Computed values

Compound & Case & Theory & Least positive Hirshfeld (stockholder) charge carried by any one BH group [e] & Highest sum of Hirshfeld atomic charges within one BH group [e] & Least positive Hirshfeld (stockholder) charge carried by any one NH group [e] & Highest sum of Hirshfeld atomic charges within one NH group [e] & Lowest spin population on any one BH group from Hirshfeld analysis & Maximum Hirshfeld α − β electron population of any one BH group \\
\hline
gaseous borazine⁺ & doublet, cation of: borazine & ωB97X-D3(BJ) & 0.28 & 0.29 & -0.04 & 0.22 & 0.02 & 0.05 \\